Zr3Te (zirconium telluride) (P4/mmm, No. 123) / r2SCAN / electronic DOS at the Fermi energy 0.72 per eV per atom
Na4NpS5 (sodium neptunium sulfide) (I4/m, No. 87) / r2SCAN shifted to the HSE06 gap / theoretical absorption onset energy minus bandgap 0.24 eV / absorption threshold for vertical transitions at α = 10 μm⁻¹ 1.90 eV / α_direct at λ = 589 nm 24 per μm / theoretical maximum power conversion efficiency of a 0.5 μm thick solar cell from direct absorption 25.0 %
La-Mg-Pd-Al compound LaMgPd4Al2 (R-3m, No. 166) / r2SCAN / interband ε_2 at 0.5 eV 125 / interband ε_2 at 0.75 eV 63 / interband ε_2 at 1 eV 43 / interband ε_2 at 1.25 eV 29 / interband ε_2 at 1.5 eV 18 / interband ε_2 at 2 eV 8.6
La-Mg-Al compound La15Mg4Al (P4/mmm, No. 123) / r2SCAN / interband ε_2 at 3 eV 7.9 / interband ε_2 at 5 eV 3.8
FeNiP (iron nickel phosphide) (I-4m2, No. 119) / r2SCAN / mean combined spin moment of each Fe atom and the polarization it induces 1.98 μ_B
B2CU (Pmma, No. 51) / r2SCAN / bulk modulus B 183 GPa
Y-Ru-In compound YRuIn (P-62m, No. 189) / r2SCAN / electronic DOS at the Fermi energy 0.84 per eV per atom
ordered Cs0.5K0.5I (R-3m, No. 166) / r2SCAN shifted to the HSE06 gap + SOC / absorption threshold for vertical transitions at α = 1 μm⁻¹ 4.66 eV / theoretical absorption onset energy minus bandgap 0.03 eV / absorption threshold for vertical transitions at α = 10 μm⁻¹ 5.32 eV / α_direct at λ = 589 nm 0.00 per μm / theoretical maximum power conversion efficiency of a 0.5 μm thick solar cell from direct absorption 0.0 %
BaPd8As4 (I4/m) / r2SCAN / 5d-projected local density of states at the Fermi level per eV per barium atom 0.31 / 4d-projected local density of states at the Fermi level per eV per palladium atom 0.31 / 4s-projected local density of states at the Fermi level per eV per arsenic atom 0.038 / 4p-projected local density of states at the Fermi level per eV per arsenic atom 0.48
MgCr5Se8 (magnesium chromium selenide) (F-43m, No. 216) / r2SCAN (remark: elastically unstable) / mass density 5.02 g/cm³
Sc-Au-Al compound ScAuAl2 (Cmcm, No. 63) / r2SCAN / unscreened free-electron (Drude) plasma energy 3.62 eV / lowest principal unscreened plasma frequency 3.39 eV / ħω of the lowest plasmon 14.43 eV / absorptance averaged over the solar spectrum in the opaque limit 44 % / daylight transmission at 10 nm thickness 19 % / width of the hyperbolic frequency range 0.00 eV
CaCuAuP (calcium copper gold phosphide) (P4/nmm, No. 129) / r2SCAN / unscreened free-electron (Drude) plasma energy 4.60 eV / lowest principal unscreened plasma frequency 1.46 eV / ħω of the lowest plasmon 13.17 eV / absorptance averaged over the solar spectrum in the opaque limit 47 % / daylight transmission at 10 nm thickness 43 % / width of the hyperbolic frequency range 0.43 eV
PdCu4Al2 (I4/mmm) / r2SCAN / position of the reflectivity dip 420 nm / reflectivity at the bottom of the spectral dip 40 %
PbV6O11 (Cc) / r2SCAN+U / average volume of lead atoms by Bader partitioning 19.6 Å^3 / average volume of vanadium atoms by Bader partitioning 7.6 Å^3 / average volume of oxygen atoms by Bader partitioning 11.6 Å^3
RbKNa2O2 (rubidium potassium sodium oxide) (P-3m1, No. 164) / HSE06 / theoretical E_g 3.2 eV
MnRh4Ga3 (Pmmm) / r2SCAN / interband ε_2 at 3 eV 14 / interband ε_2 at 5 eV 7.0
O8RbS2Yb (P2/c, No. 13) / r2SCAN / on-site magnetic moment m_Yb 0.92 μ_B
Ba2GeSe5Te (Cmc2_1, No. 36) / r2SCAN+rVV10 / average volume per atom 30 Å³ per atom
Rb2KIrF6 (rubidium potassium iridium fluoride) (C2/m, No. 12) / r2SCAN / absolute value of the nuclear quadrupole coupling constant of potassium 1.20 MHz / highest nuclear quadrupole resonance frequency of potassium 0.639 MHz
Ca-Pd-Ga compound Ca4PdGa (C2/c, No. 15) / r2SCAN / absolute value of the nuclear quadrupole coupling constant of gallium 27.4 MHz / highest nuclear quadrupole resonance frequency of gallium 13.7 MHz
Y2Rh5GaB2 (yttrium rhodium gallium boride) (P4/mbm, No. 127) / r2SCAN / average QTAIM charge of Y 1.69 e / average QTAIM charge of Rh -0.66 e / average QTAIM charge of Ga 0.30 e / average QTAIM charge of B -0.19 e
PaWO4 (protactinium tungsten oxide) (I-4m2, No. 119) / r2SCAN+U / average volume of protactinium atoms by Bader partitioning 16.1 Å^3 / average volume of tungsten atoms by Bader partitioning 14.0 Å^3 / average volume of oxygen atoms by Bader partitioning 15.5 Å^3
Rh2AuSn4 (R-3m), 119Sn Mössbauer spectrum / r2SCAN / mean isomer shift δ with respect to CaSnO3 or SnO2 1.86 mm/s
C11H15N3OS (P-1, No. 2) / r2SCAN+rVV10 shifted to the HSE06 gap / static index of refraction (electronic only) 1.76 / ε_∞ 3.10 / refractive index n (λ = 589 nm) 1.81 / double refraction at long wavelengths 0.397 / refractive-index anisotropy at 589 nm 0.476 / Abbe number (ν_d) 18
C7H15BF3N3O3S (P-1, No. 2) / r2SCAN+rVV10 shifted to the HSE06 gap / absorption threshold for vertical transitions at α = 1 μm⁻¹ 6.16 eV / theoretical absorption onset energy minus bandgap 0.01 eV / absorption threshold for vertical transitions at α = 10 μm⁻¹ 6.17 eV / α_direct at λ = 589 nm 0.00 per μm / theoretical maximum power conversion efficiency of a 0.5 μm thick solar cell from direct absorption 0.0 %
GeIrP (Pmn2_1, No. 31) / r2SCAN / pressure coefficient of the band gap dE_g/dP -6.9 meV/GPa / theoretical volume deformation potential of the band gap a_V 1.24 eV / theoretical derivative of the smallest direct gap with respect to ln V -1.58 eV / bulk modulus of elasticity 181 GPa
EuSi6 (europium silicide) (Cmcm, No. 63) / r2SCAN / G 47.8 GPa / modulus of elasticity 120 GPa / Poisson coefficient 0.26 / mass density 4.04 g/cm³ / bulk modulus of elasticity 82.0 GPa / Ranganathan–Ostoja-Starzewski anisotropy index 0.65
MgCrCl4 (magnesium chromium chloride) (C2/c, No. 15) / r2SCAN+U+rVV10 / electron effective mass along a direction 5° from [001] 3.8 m_e / electron effective mass m_e* along the b direction 13 m_e / m_n* at 5° to the bc-plane normal 44 m_e
Ni-Pd-Zn compound NiPd6Zn5 (Cmmm, No. 65) / r2SCAN / electric field gradient V_zz at Ni -5.87 ×10²¹ V/m² / EFG asymmetry (Ni) 0.36 / absolute value of the nuclear quadrupole coupling constant of nickel 23.0 MHz / highest nuclear quadrupole resonance frequency of nickel 11.7 MHz
Ra3ZnNb2O9 (P-3m1) / r2SCAN / formation enthalpy -2.9 eV per atom
Zr-Zn compound Zr7Zn (P4/mmm, No. 123) / r2SCAN / ρλ along the worst axis 17.9 ×10⁻¹⁶ Ω m²
SnS2 (tin disulfide) (R-3m, No. 166) / r2SCAN+rVV10 / m* of holes parallel to the (001) plane 0.84 m_e / m*_h,∥c 1.4 m_e